Calculated properties

β-Ga2O3, O self-interstitial complexed with an Al atom occupying a Ga lattice site (O_i–Al_Ga), charge -1, spin 1/2, on the Ga site with 6 O at a mean 2.00 Å, about C1 symmetry, nucleus: Al with 6 O at 1.81 to 2.02 Å, part of the defect, 3.47 Å from the atom with the most spin by DD-PBE0 on HSE06 geometries (remark: this charge is never the stable one) -> e²qQ/h of ²⁷Al -6.31 MHz, site spin magnetisation (Voronoi-cell integration) 0.001 electrons
anatase O2Ti, Ni atom occupying a Ti lattice site (Ni_Ti), ground-state structure at each charge state q by DD-r2SCAN (remark: not checked against measurements) -> defect relaxation volume in charge state -2 at E_F = E_VBM 2.3 Å3, Ω_rel for q = -2 with E_F at the conduction-band minimum 2.8 Å3
conversion of Ta(CH3)(NH2)Cl2* + H* to Ta(NH2)Cl2* + CH4* on the N termination of ε-TaN(10-11) by r2SCAN+rVV10//rev-vdW-DF2 (remark: this method puts whole depositions too far uphill) -> Δ_rE for separately adsorbed species 0.46 eV
dissociation of adsorbed CH3NH into adsorbed CH3 and adsorbed NH on the Ru/Si-terminated (110) surface of CsCl-type RuSi by rev-vdW-DF2 -> breaking C-N bond distance at the TS 1.95 angstrom, imaginary frequency of the transition state (magnitude, rigid slab) 589 1/cm, net Bader charge of the adsorbate at the transition state -0.83 e, ΔE_ZPE‡ for the forward reaction -0.10 eV
hexagonal Pd2Si (P-62m), one N atom captured by the Si monovacancy, the lowest of the inequivalent Si sites, N next to 1 Si and 3 Pd, host Si displaced off the lattice sites by RPBE on rescaled r2SCAN geometries (remark: not checked against measurements; the whole cell distorts, so it may depend much on the cell's size) -> ZPE-uncorrected E_bind(N_i–vacancy) with attraction taken as positive 0.44 eV, energy released when the vacancy captures an interstitial N atom (positive if exothermic, with r²SCAN zero-point correction) 0.43 eV
Ir, vacancy-assisted diffusion of substitutional Cr on Ir sites, path: the lowest for long-range travel by r2SCAN -> migration barrier 2.51 eV
the aqueous cleavage of the Si-H bond of Si(OH)F2-H by OH⁻, 3 further explicit waters, etchant at 1 mol/L, associative path by ωB97M-V/SMD//B3LYP-D4 (remark: this method missed its lab check) -> ΔG‡ at 25 °C (maximum rise in G from the reactants or any prior minimum) 74.1 kJ mol⁻¹, log10 k (Eyring, per bond, k in s⁻¹, 25 °C, 1 M etchant) -0.2, decimal logarithm of the second-order Eyring rate coefficient per bond in dm³ mol⁻¹ s⁻¹ at 25 °C and infinite dilution 9.5
rutile TiO2 with 1 Ti replaced by Ge in a supercell of 8 formula units, C2/m, cell relaxed at zero pressure by DD-PBE0 on r2SCAN+rVV10 geometries (remark: not checked against measurements) -> calculated E_gap 3.13 eV
a-Al2O3 with 7.2 OH/nm², etch step *Al + *OH + HF(g) + H2O(g) → *Al-F + H2O(g) + H2O(g) (HF turning OH into H2O, with H2O as the proton's relay), periodic surface cell, 1.11 nm² in area by RPBE//r2SCAN+rVV10 (remark: not checked against measurements; a better way to the gas may need less; a lower path may exist; one patch of a glass that a learned potential made; the surface is metastable, as it has a lower form) -> overall energy barrier, desorption included (largest energy rise from any state to any later state) 0.36 eV
GaN, N self-interstitial complexed with a Si atom occupying a Ga lattice site (N_i–Si_Ga), charge 0, Cs symmetry, local vibrational mode: the 9th highest of 11, in a phonon gap by r2SCAN (remark: its lab check passed, but had no case like this) -> Δω_harm (¹⁴N → ¹⁵N at the defect N) -0.9 1/cm, ²⁸Si→³⁰Si isotope shift of the harmonic frequency for the defect's Si atom -4.8 1/cm
amorphous In-Ga-Zn oxide (In:Ga:Zn = 1:3:2), O atom (bonded to 2 In and 1 Ga; 3.79 Å from the defect) at interstitial H (charge -1; as a hydroxyl; nearest metals Ga at 2.4 Å, Ga at 2.4 Å, In at 2.6 Å, In at 2.6 Å and Ga at 3.0 Å) by r2SCAN (remark: not checked against measurements; a learned potential made the glass; it may ionize in a larger cell; metals trap two of the electrons, and in HSE06 such forms are almost never as stable as charge +1; without the cell's charged background, about 0.2 eV higher per unit of positive charge; with the core hole its sign may differ) -> initial-state ΔBE(O 1s) vs. the O mean in the defect-free film -0.60 eV, O 1s binding energy shift in the initial-state approximation, relative to the same atom without the defect -0.62 eV
O vacancy in the near-interface region of crystalline monoclinic HfO2(001) on amorphous SiO2, 2.2 Å into the amorphous SiO2 from interface 1, total charge 0, reaction: Si-Si + H2O → Si-OH + H-Si by RPBE (remark: one path at one site in one model; an end point may not be fully relaxed; may include a change elsewhere in the stack; not checked against measurements) -> reaction energy -0.78 eV
EI fragmentation RuI(CO)2 + e⁻ → [CO]⁺ + RuI(CO) + 2e⁻ (gas phase) by B2GP-PLYP-D3(BJ)//ωB97X-D3(BJ) (remark: not checked against measurements; a ground state's spin is unsure) -> thermochemical reaction threshold ΔE(0 K) 16.39 eV
gaseous AlMe(OtBu), name: (tert-butoxo)(methyl)aluminium by ωB97M-V//ωB97X-D3(BJ) -> Al 3s character of the excess-electron orbital in the relaxed anion 37 %, Al 3p character of the excess-electron orbital in the relaxed anion 29 %, C 2p character of the excess-electron orbital in the relaxed anion 11 %, O 2p character of the excess-electron orbital in the relaxed anion 6 %, fraction of the relaxed anion's excess-electron orbital outside the occupied free-atom shells 9 %, r_rms of the extra electron's orbital in the relaxed anion 2.2 angstrom
single Co adatom on Cu(100) with Sn in a quarter of its top layer by PBEsol (remark: not checked against measurements; the adatom is metastable, as it's lower once it enters or rearranges the surface; the added element's arrangement is assumed) -> surface migration energy by the hopping mechanism, easiest direction 0.645 eV, exchange-mechanism migration barrier of the adatom at the surface 0.287 eV
non-crystalline In–Ga–Zn oxide with [In]:[Ga]:[Zn] = 4:2:3, O atom (bonded to 3 In and 1 Ga; 2.61 Å from the defect) at an O vacancy holding two H (charge +2; as one H on metal and a hydroxyl; the missing O was bonded to 4 In; nearest metals In at 2.1 Å, In at 2.3 Å, In at 2.6 Å, In at 2.6 Å and In at 3.3 Å) by LAK on r2SCAN geometries (remark: such values missed their lab check; a learned potential made the glass) -> electric quadrupole coupling constant C_Q of the O-17 nucleus -1.72 MHz
adlayer of atomic Si on Si-terminated ZrSi2(021) (axes c < a < b), slab area 0.92 × 10⁻¹⁴ cm² per cell by rev-vdW-DF2 (remark: not checked against measurements) -> ΔE_f per adsorbate at 1.1 nm^-2 vs. SiH4(g) and H2(g), mean -0.44 eV, ΔE_f per adsorbate at 6.6 nm^-2 vs. SiH4(g) and H2(g), mean -0.42 eV, ΔE_f per adsorbate at 10.9 nm^-2 vs. SiH4(g) and H2(g), mean -0.27 eV, ΔE_f per adsorbate at 15.3 nm^-2 vs. SiH4(g) and H2(g), mean -0.20 eV, ΔE_f per adsorbate at 16.4 nm^-2 vs. SiH4(g) and H2(g), mean -0.21 eV, ΔE_f per adsorbate at 17.5 nm^-2 vs. SiH4(g) and H2(g), mean -0.08 eV
bulk ZrF4 (C2/c), etch reaction ZrF4(s) + HCl(g) → ZrF3Cl(g) + HF(g) by rev-vdW-DF2//r2SCAN+rVV10 (remark: only r2SCAN+rVV10 has a lab check's verdict) -> overall reaction energy, normalised to the number of atoms removed 2.12 eV
interfacial Cu in the Ru(0001)/bcc-Ta(110) coincidence-lattice supercell, one solute atom per 0.76 nm², with Ta strained 0.2% and -1.8% to fit a 6:5 surface-cell match at 19.5° rotation by r2SCAN (remark: not checked against measurements; an idealized interface, with no sites tried inside the Ta; the conductor would break within itself first) -> solute free-surface segregation energy, Ru fracture surface vs bulk Ru substitutional site (negative if favourable) -0.93 eV
CH3CH2O* dissociation to CH3CHO* + H* at the (0001) surface of ruthenium by harmonic transition-state theory on RPBE//rev-vdW-DF2 -> log10(k_1/s⁻¹), forward step, T = 200 °C 5.0, log10(k_1/s⁻¹), forward step, T = 300 °C 6.4, log10(k_1/s⁻¹), forward step, T = 400 °C 7.3, log10 k_b (s⁻¹ per site, unit coverages) at 300 °C 7.4
an adatom of W on free-standing monolayer 2H-MoS2 by HSE06 (remark: the same atoms are lower as another defect; such sites, shapes and spins missed their lab check) -> W–S bond length to the nearest neighbor (q = -1) 2.29 angstrom, Bader charge of the W atom in charge state -1 0.97 e
gas-phase dissociative attachment (e + HCNH → CH + NH⁻), parent molecule: iminomethyl radical by CCSD(T)//ωB97X-D3(BJ) (remark: not checked against measurements) -> thermochemical reaction threshold ΔE(0 K) 6.58 eV
monoclinic O2Zr, O vacancy defect complexed with a Cl atom occupying an O lattice site (Vac_O–Cl_O), ground-state structure at each charge state q by HSE06 (remark: not checked against measurements) -> defect relaxation volume in charge state +3 at E_F = E_VBM 9.2 Å3, Ω_rel for q = +3 with E_F at the conduction-band minimum 7.5 Å3, sensitivity of the defect formation energy to biaxial tensile strain in the (001) plane, charge state +3, electron chemical potential at the VBM -90 meV/%, formation energy change per unit tensile strain under [100] uniaxial stress, q = +3, E_F at the valence band maximum -10 meV/%
gaseous [B(OEt)3]2 by PBE0-D3(BJ) -> molecular dipole moment 0.11 D, energy of the highest occupied molecular orbital -7.81 eV, calculated HOMO-LUMO energy gap 7.64 eV, zero-point vibrational energy 1152.3 kJ mol⁻¹, S°(298 K) 729 J/(mol K), ω of the strongest IR band (harmonic) 1465 1/cm
dried non-crystalline SiO2 featuring exposed, strained Si sites and free OH groups at an areal density of 1.4 nm⁻², (tert-butyl)phosphine adsorbed, 1.45 nm² of surface per supercell by r2SCAN+rVV10 (remark: one patch of a glass that a learned potential made; the slab has a lower form) -> dipole moment change per cell upon adsorption (positive end outward = positive) 0.87 e Å, ΔZPE for adsorption 0.07 eV, adsorption entropy ΔS_ads at 250 °C and 1 bar, harmonic approximation -177 J/(mol K)
the reactant complex of the gas-phase reaction Ru(chd)(CO)2 + SiH3NHSiH3 → RuH(N(SiH3)2)(chd)(CO)2, singlet; second reactant: a molecular model of an imide bridge; surface modeled: silicon nitride; chd: 1,3-cyclohexadiene by PBE0-D3(BJ)//ωB97X-D3(BJ) (remark: not checked against measurements) -> ΔH_298 with respect to the isolated reactants -123.3 kJ mol⁻¹
In substituting for Bi in free-standing monolayer BiOCl by r2SCAN+rVV10 with spin–orbit coupling (remark: one charge is never the lowest in HSE06 (negative U); such values missed their lab check) -> transition level ε(-/0) measured from the VBM 3.04 eV, transition level ε(-/0) measured down from the CBM -0.19 eV, absolute (0/-1) transition level (vacuum level = 0) -4.70 eV, transition level ε(2-/-) measured from the VBM 2.84 eV, transition level ε(2-/-) measured down from the CBM 0.01 eV, absolute (-1/-2) transition level (vacuum level = 0) -4.90 eV
HfF4 (100) surface, reaction HfBr4* → Hf vacancy + HfBr4(g) at a top Hf atom (originally bonded to 6 F), periodic surface cell, 1.52 nm² in area by rev-vdW-DF2//r2SCAN+rVV10 (remark: not checked against measurements; a state may be metastable) -> E_des(etch product) 1.40 eV
6-atom tin nucleus on the clean MgO(100) surface, lowest-lying isomer found, unreacted with the support by HSE06+D3(BJ)//r2SCAN+rVV10 (remark: the same calculation in r2SCAN+rVV10 missed its lab check) -> energy released per atom on forming the adsorbed cluster from free gas-phase atoms (positive if exothermic) 2.97 eV, ΔE of fission into supported clusters of size 4 and 2 1.49 eV
dissociation of adsorbed MoO(OH)Cl2 into adsorbed MoOCl2 and OH on Si-terminated hexagonal MoSi2(10-11) by RPBE//rev-vdW-DF2 (remark: this method puts whole depositions too far uphill) -> Δ_rE for separately adsorbed species -0.84 eV
gaseous NbOBr⁺, cation of: bromooxoniobium by ωB97M-V//ωB97X-D3(BJ) -> ground-state spin multiplicity (2S + 1) 2
Gd-doped wurtzite AlN with Gd on 8.33% of cation sites, (0001) film, -2% biaxial strain, one Al44Gd4N48 SQS by PBEsol (remark: not checked against measurements) -> static dielectric constant perpendicular to c at fixed strain 8.86, clamped static relative permittivity along the c axis 10.51